According to PET-OMAD-S (machine-learned potential), GaAl2B2N5 in Imm2, orthorhombic has a θ_D from the mean sound velocity of 980.0 K.
At the PBEsol level, GaAlPN in P-4m2, tetragonal shows a θ_D from the mean sound velocity of 541.4 K.
According to PBEsol, KIrSe2 in R3m has a θ_D from the mean sound velocity of 248.8 K.
At the PBEsol level, the potassium thallium indium bromide K2TlInBr4 in P2/m, monoclinic shows a θ_D from the mean sound velocity of 134.1 K.
According to HISS+SOC, K2GaYO4 in P2/m has a θ_D from the mean sound velocity of 465.1 K.
At the PBEsol level, FrNa2I2Br in Cm, monoclinic shows a θ_D from the mean sound velocity of 124.9 K.
At the PBEsol level, Rh2CuZn3 in Cmmm shows a θ_D from the mean sound velocity of 379.4 K.
According to rigid-ion Morse (force field), Mg2SnSiO6 in C2/m, monoclinic has a θ_D from the mean sound velocity of 493.6 K.
At the CAM-B3LYP level, the lithium vanadium oxide Li5VO5 in C2/m, monoclinic shows a θ_D from the mean sound velocity of 827.2 K.
At the PBEsol level, the zirconium lead oxide ZrPbO4 in I41/a, tetragonal shows a θ_D from the mean sound velocity of 316.6 K.
According to PBEsol, intermetallic VNi5 in Cmmm, orthorhombic has a θ_D from the mean sound velocity of 521.7 K.
At the HSE06 level, intermetallic Pd2PtAl in P4/mmm, tetragonal shows a θ_D from the mean sound velocity of 305.0 K.
According to PBEsol, the calcium magnesium sulfide CaMg2S3 in P-3m1, trigonal has a θ_D from the mean sound velocity of 517.0 K.
At the PBEsol level, the strontium iridium hydride Sr2IrH5 in I4mm, tetragonal shows a θ_D from the mean sound velocity of 313.0 K.
At the HSE06 level, MgSc2Cd in P4/mmm shows a θ_D from the mean sound velocity of 313.8 K.
At the HSE06 level, the tantalum niobium molybdenum phosphide TaNbMo2P4 in Pmm2, orthorhombic shows a θ_D from the mean sound velocity of 565.2 K.
At the HSE06 level, intermetallic Ta2AuMg in P4/mmm, tetragonal shows a θ_D from the mean sound velocity of 264.5 K.
At the rev-vdW-DF2 level, La2PtSe in R-3m shows a θ_D from the mean sound velocity of 204.0 K.
According to PBEsol, Mg5Se3Te2 in R3m, rhombohedral has a θ_D from the mean sound velocity of 213.0 K.
At the vdW-DF3-opt2 level, SrLi2S2 in P-3m1 shows a θ_D from the mean sound velocity of 421.8 K.
At the SevenNet-0 (machine-learned potential) level, In2Ga2AsSb3 in Pmm2, orthorhombic shows a θ_D from the mean sound velocity of 175.9 K.
At the HSE06 level, HfIn2Sn in I-4m2 shows a θ_D from the mean sound velocity of 221.7 K.
At the PBEsol level, Sr3Ca3As4P2 in P-62m, hexagonal shows a θ_D from the mean sound velocity of 298.6 K.
According to PBEsol, Mg2SnHg3Se3Te3 in Cm, monoclinic has a θ_D from the mean sound velocity of 139.2 K.